At the r2SCAN meta-GGA level, monoclinic Dy2Ga3Pd (Cm, monoclinic) shows a density of 8.98 g/cm³, an energy above competing phases of 18 meV/atom and a states at Fermi level of 0.41 per eV per atom.
According to r²SCAN+U, orthorhombic MnO4V (Cmcm, orthorhombic) has a largest atomic moment of 3.28 μB, a magnetisation of 0.00 T and a lead of parallel spins over the best other order of -8 meV per magnetic atom.
According to r2SCAN meta-GGA, orthorhombic GdO3Sc has a bulk modulus of 177 GPa.
According to r²SCAN+rVV10, orthorhombic C4H7AsO2S2 (P212121, orthorhombic) has a shear modulus of 7 GPa and a Young's modulus of 18 GPa.
According to r²SCAN+rVV10, the (0001) facet of rhombohedral BS (R3m, rhombohedral) has a surface energy of 0.15 J/m².
At the r2SCAN meta-GGA level, PrCuZn (Pnma) shows a formation energy of -0.28 eV per atom.
At the r²SCAN+rVV10 level, monoclinic BrCdS2Sb (C2/m, monoclinic) shows a lattice thermal conductivity in its best direction at 300 K by the Boltzmann equation in r2SCAN of 1.65 W/(m K).
According to HSE06 hybrid DFT, chalcopyrite As2CdSn (temperature: 300) has a lattice thermal conductivity along c at 300 K by the Boltzmann equation in HSE06 of 9.34 W/(m K). Experimentally, As2CdSn (I-42d) has a thermal conductivity of 4 W/(m K) (chalcopyrite, 300 K).
According to r2SCAN meta-GGA, orthorhombic InMg2N4P (Pmn21, orthorhombic) has a lattice thermal conductivity in its best direction at 300 K by the Boltzmann equation in r2SCAN of 33.28 W/(m K).
At the r2SCAN meta-GGA level, Co3CuN (Pm-3m) shows a density of 8.19 g/cm³, an energy above competing phases of 51 meV/atom, a cohesive energy of 4.52 eV/atom and a states at Fermi level of 0.34 per eV per atom.
At the the Boltzmann equation for a metal (r²SCAN, scaled by Ziman's formula, with PBEsol's spin-orbit correction) level, hexagonal B3Ir (P63/mmc, hexagonal) shows a phonon-limited resistivity at 77 K by Ziman's formula in r2SCAN, with any correction for spin-orbit coupling of 5.45 μΩ cm.
At the HSE06 hybrid DFT level, tetragonal BaGeLi2Se4 (I-42m, tetragonal) shows a formation energy of -1.30 eV per atom.
At the r²SCAN+rVV10 level, VTe5 (Cmcm) shows a width of the hyperbolic range of photon energy of 0.00 eV, a chroma C* of 3, a lightness L* of 72, a redness a* of 2, a yellowness b* of -1 and a share of sunlight that a flat surface absorbs of 50 %.
According to HSE06 hybrid DFT, Y2MoO6 (C2/c) has a theoretical least direct gap of 3.44 eV.
At the r²SCAN0 level, grossular (Al2Ca3O12Si3) shows a theoretical least direct gap of 8.34 eV, a density of 3.66 g/cm³ and an energy above competing phases of -26 meV/atom. When it is measured, the density is 3.59 g/cm³ (grossularite).
According to r2SCAN meta-GGA, orthorhombic C2InNb4 (Cmcm, orthorhombic) has a spread of the superconducting gap over the Fermi surface in r2SCAN, with any correction for spin-orbit coupling of 50 %, a London penetration depth without defects in r2SCAN, with any correction for spin-orbit coupling of 76 nm, a coherence length without defects in r2SCAN, with any correction for spin-orbit coupling of 132 nm, a product of λ and the phonons' mean square energy in r2SCAN, with any correction for spin-orbit coupling of 524 meV² and a logarithmic mean energy of the phonons that couple in r2SCAN, with any correction for spin-orbit coupling of 20.8 meV.